N12 predicts that ordered Cs0.25K0.25Na0.5CdP in I4mm, no. 107 has an atomic volume of 25.5 A^3/atom.